HSE06 ΔSCF on r2SCAN+rVV10 geometries run on α-cristobalite SiO2(101) with 4.9 Q³ silanols/nm², C atom (in C7H12HfN; bonded to H, 2 C and Hf; one of 5 alike) of the adsorbed product of the step O-Hf(C5H5)(NMe2)2* + H2 → O-HfH(C5H5)(NMe2)* + HNMe2 (earlier: HfCp(NMe2)3 binds at O-H and loses NMe2 as HNMe2), θ = 0.61 nm⁻² (remark: not checked against measurements; the product may have lower forms) finished: core-level C 1s binding-energy shift (relative to C bonded to H, 2 C and Hf in gaseous HfCp(NMe2)3) = 0.37 eV
r2SCAN ΔSCF on r2SCAN+rVV10 geometries run on monoclinic HfO2(-111) hydroxylated to 2.3 bridged and 2.3 terminal OH groups/nm², B atom (bonded to 3 C, and to O of the surface) of intact adsorbed BMe3, θ = 0.76 nm⁻² (remark: its lab check passed, but had no case like this) finished: core-level B 1s binding energy (from the vacuum level of the adsorbate-free surface, calibrated to one measured line) = 193.54 eV